formula, space group, case, method, result, experimental value
YMo6S8, R-3, -, LDA, computed electronic band gap 0.00 eV, "band gap = 0 eV (a metal, no gap)"
VNiAu intermetallic, Imm2, -, PBEsol, density ρ 12.80 g/cm^3; average nearest-neighbour interatomic distance 2.573 angstrom; lattice parameter a 2.724 angstrom; unit-cell parameter b 3.610 angstrom; c 8.088 angstrom; average distance from the Au site to its 12 nearest neighbors 2.672 angstrom, -
Cd6ZnS7, I-4m2, -3% biaxial strain in the (110) plane, LDA, cell volume per atom 22.8 Å^3/atom, -
β-Si3N4, -, [0001] axis strained uniaxially by -1%, HSE06, computed electronic band gap 6.01 eV, unstrained Si3N4 (amorphous): band gap = 5.0 eV (stoichiometric)